Calculated properties

G₀W₀@r2SCAN predicts that Cs3(SH)S (space group P21/c) (gap: G0W0) has a theoretical least direct gap by G0W0, before the exciton of 3.66 eV.